* Ta2NbC2 (space group C2/c, No. 15): r2SCAN density 12.28 g/cm³, energy above competing phases 53 meV/atom, cohesive energy 8.13 eV/atom, states at Fermi level 0.33 per eV per atom
* Mn2B3 (space group Cmcm): r2SCAN (remark: the magnetic order is undecided) largest atomic moment 2.79 μB, magnetisation 0.00 T, size of the spin polarisation at Fermi level 0.00 %, lead of parallel spins over the best other order -4 meV per magnetic atom
* Mg11Cu4In9 (space group Cmmm, No. 65): r2SCAN density 5.28 g/cm³, energy above competing phases 25 meV/atom, cohesive energy 2.44 eV/atom, states at Fermi level 0.34 per eV per atom
* CsZn4As3 (space group P4/mmm), (103) surface: r2SCAN surface energy 0.3 J/m²
* Ru2Rh (space group Cmcm): r2SCAN, Reuss's bound at 300 K Reuss bulk modulus at 300 K by r2SCAN 307.1 GPa
* PbAc2I2 (space group R-3m, No. 166): r2SCAN+rVV10 shear modulus 12 GPa, Young's modulus 29 GPa
* Sr2VO4Cl (space group Pbcm): DD-r2SCANH with spin-orbit coupling calculated band gap 7.0 eV
* InF (space group Pbcm), In vacancy: a hydrogen-like model (on r2SCAN+rVV10's band mass) (remark: a hydrogen-like estimate) defect's acceptor level by HSE06, above the valence-band top 0.00 eV, defect's deepest level by HSE06, from the nearer band edge 0.00 eV
* SbAsTeSe2 (space group R3m, No. 160): r2SCAN+D4 volume 27 Å³ per atom
* Ti6Ge5 (space group Ibam, No. 72): r2SCAN+rVV10 bulk modulus 142 GPa
* BeGeSb2(110) surface (space group I-42d, No. 122): r2SCAN surface energy 0.8 J/m²
* KLa4Se5 (space group C2/m), (31-2) surface: r2SCAN adsorption energy of CO by r2SCAN -0.86 eV
* RhCu2Zn5 (space group P4/mmm, No. 123): r2SCAN+rVV10 bulk modulus 147 GPa
* CsHg(NO3)Br2(0001) surface (space group P63/mmc, No. 194): HSE06, with the vacuum from r2SCAN+rVV10 ionisation energy by HSE06 6.73 eV, electron affinity by HSE06 at the most stable face 2.38 eV
* Li2Pd2H (space group P4/mmm, No. 123): PBEsol shear modulus 38 GPa, Young's modulus 99 GPa
* KBiTe2 (space group R-3m): r2SCAN calculated band gap 1.4 eV